{"compound": "CuPd₄Ca₂As₃", "space_group": "No. 115", "method": "r2SCAN", "resistivity times mean free path along worst axis [×10⁻¹⁶ Ω m²]": 23.9}
{"compound": "In₂Rh₂Mg₇", "space_group": "No. 71", "method": "r2SCAN", "resistivity times mean free path along worst axis [×10⁻¹⁶ Ω m²]": 19.2}
{"compound": "BaPt2ZnGa", "space_group": "I-4m2", "method": "r2SCAN", "resistivity times mean free path along worst axis [×10⁻¹⁶ Ω m²]": 18.0}
{"compound": "Ti2VZn", "space_group": "P4/mmm", "method": "r2SCAN", "resistivity times mean free path along worst axis [×10⁻¹⁶ Ω m²]": 41.3}